Computed values

Calculations on TaCl5 adsorbed on bare β-Ga2O3(010) (coverage 0.73 per nm², intact) with r2SCAN+rVV10 (remark: partly dissociated, with a bond stretched by over 18%; the surface is metastable, as it has a lower form; at best metastable, as a reacted form is lower in r2SCAN+rVV10) yield a shortest adsorbate–surface Cl–Ga distance of 2.21 Å, a shortest adsorbate–surface Ta–O distance of 1.94 Å and a largest Ta-Cl bond length change upon adsorption of 0.556 Å. Calculations on BCl3 adsorbed on the clean GaN(10-10) surface (coverage 1.01 per nm², intact) with r2SCAN+rVV10 (remark: at best metastable, as a reacted form is lower in r2SCAN+rVV10) yield a shortest adsorbate–surface Cl–Ga distance of 2.84 Å and a largest B-Cl bond length change upon adsorption of -0.019 Å.